Computed values

Crystal & Space group & System & Method & Remark & Result \\
\hline
Cu$_{2}$HgGeSe$_{3}$Te & Cm, No. 8 & +3.6% uniaxial strain along [010] & PET-MAD-S 1.6 (machine-learned potential) & - & elastic strain energy 5.373 meV atom⁻¹; uniaxial tensile stress (negative in compression) 1.921 GPa \\
Mg$_{7}$MnO$_{8}$ & P4/mmm, No. 123 & -1% uniaxial strain along [110] & rigid-ion Morse (force field) & - & elastic strain energy 0.761 meV atom⁻¹; uniaxial tensile stress (negative in compression) -2.524 GPa \\
ilmenite-type ZnSnO3 & R-3 & +2.25% shear strain between [11-20] and [0001] & rigid-ion Morse (force field) & - & elastic strain energy 0.716 meV atom⁻¹; shear stress σ$_{s}$ 0.910 GPa \\
21H-SiC & - & +3% biaxial strain in the (0001) plane, other dimensions held & EDIP (force field) & - & elastic strain energy 32.37 meV atom⁻¹; average in-plane normal stress (+ tensile, − compressive) 16.10 GPa \\
Au$_{2}$InGa$_{2}$ & P6$_{3}$/mmc, No. 194 & +3% uniaxial strain along [0001] & r²SCAN & doubtful & elastic strain energy 6.711 meV atom⁻¹ \\
MnCo$_{5}$Tl$_{6}$ & Cmmm, No. 65 & +2% biaxial strain in the (001) plane, other dimensions held & MACE-MPA-0 (machine-learned potential) & - & elastic strain energy 8.052 meV atom⁻¹; average in-plane normal stress (+ tensile, − compressive) 3.541 GPa \\
MgHg5SeTe5 & P3m1 & -2.25% uniaxial strain along [1-100] & MS1 & - & elastic strain energy 2.149 meV atom⁻¹; uniaxial tensile stress (negative in compression) -0.941 GPa \\
tetragonal KNbO$_{3}$ & - & +1.8% shear strain between [110] and [001] & MACE-MPA-0+D3(BJ) (machine-learned potential) & - & elastic strain energy 0.360 meV atom⁻¹; shear stress σ$_{s}$ 1.210 GPa \\
Ni$_{3}$Pt$_{4}$Cu & P4/mmm, No. 123 & +3% uniaxial strain along [001] & PET-OMat-S (machine-learned potential) & - & elastic strain energy 4.950 meV atom⁻¹; uniaxial tensile stress (negative in compression) 3.990 GPa \\
CdHg3S4 & R3m & +1.2% uniaxial strain along [11-20] & Stillinger-Weber (force field) & - & elastic strain energy 0.862 meV atom⁻¹; uniaxial tensile stress (negative in compression) 0.915 GPa \\
ZnN$_{2}$O$_{6}$ & Pa$\bar{3}$, No. 205 & -2.4% uniaxial strain along [110] & PET-OMat-S+D3(BJ) (machine-learned potential) & - & elastic strain energy 0.739 meV atom⁻¹; uniaxial tensile stress (negative in compression) -0.874 GPa \\
PtPd$_{2}$Au & P4/mmm, No. 123 & +3% biaxial strain in the (001) plane, other dimensions held & EAM (force field) & - & elastic strain energy 33.29 meV atom⁻¹; average in-plane normal stress (+ tensile, − compressive) 10.40 GPa \\
TiNb$_{3}$W$_{3}$Al & R3, No. 146 & -0.75% uniaxial strain along [11-20] & MACE-MPA-0 (machine-learned potential) & - & elastic strain energy 0.458 meV atom⁻¹; uniaxial tensile stress (negative in compression) -1.159 GPa \\
B1 SrO & - & +3% biaxial strain in the (110) plane & SCAN & - & elastic strain energy 17.79 meV atom⁻¹; average in-plane normal stress (+ tensile, − compressive) 5.378 GPa \\
Ga8Se5S3 & P3m1 & +2% biaxial strain in the (0001) plane & PBEsol+D3(BJ) & - & elastic strain energy 6.381 meV atom⁻¹; average in-plane normal stress (+ tensile, − compressive) 2.368 GPa \\
4H hexagonal Ag & - & -3% uniaxial strain along [0001] & mBEEF & doubtful: the k-mesh, or the interpolation on it, may be too coarse & elastic strain energy 4.674 meV atom⁻¹; uniaxial tensile stress (negative in compression) -2.468 GPa \\